## Na5Tm4Si4O16F (I-4)
r²SCAN results
frequency of the highest polar LO mode: 1042 cm-1

## hexagonal Cu1 Dy3 Se7 Si1 (P6₃)
r²SCAN results
frequency of the highest polar LO mode: 450 cm-1

## PbReO4Cl (Pmn21)
r²SCAN results
frequency of the highest polar LO mode: 1007 cm-1

## monoclinic Al1 C4 Li1 N8 Sr2 (C2/c)
r²SCAN results
frequency of the highest polar LO mode: 2267 cm-1

## CaS2O7 (P-1)
r²SCAN results
frequency of the highest polar LO mode: 1357 cm-1

## Ca3ScRhO6 (R-3c)
r²SCAN results
frequency of the highest polar LO mode: 681 cm-1

## monoclinic Cr1 Ga1 O3 (C2/c)
r²SCAN+U and HSE06 results
frequency of the highest polar LO mode: 803 cm-1

## Ti6O11(OH)2 (C2/m)
r²SCAN results
frequency of the highest polar LO mode: 3595 cm-1

## orthorhombic CuC₆N₂H₄SCl (Ima2)
r²SCAN and r²SCAN+rVV10 results
frequency of the highest polar LO mode: 3203 cm-1

## cubic antiperovskite K₃OBr
r²SCAN and r²SCAN+rVV10 results
frequency of the highest polar LO mode: 346 cm-1

## monoclinic Mn₂ZrF₈·6H₂O (C2/c)
r²SCAN+U+rVV10 and HSE06 results
frequency of the highest polar LO mode: 3508 cm-1

## monoclinic Si (C2/m)
r²SCAN results
frequency of the highest polar LO mode: 500 cm-1
experimental value: Si (diamond, Fd-3m): zone-centre LO phonon 15.53 THz

## tetragonal Be2 Se1 Te1 (P-4m2)
r²SCAN results
frequency of the highest polar LO mode: 530 cm-1

## Hf2Se3S3 (Pm)
r²SCAN and r²SCAN+rVV10 results
frequency of the highest polar LO mode: 524 cm-1

## AgSO3F (P21)
r²SCAN results
frequency of the highest polar LO mode: 1328 cm-1

## tetragonal Ga2 Se1 Si1 (I-42d)
r²SCAN results
frequency of the highest polar LO mode: 416 cm-1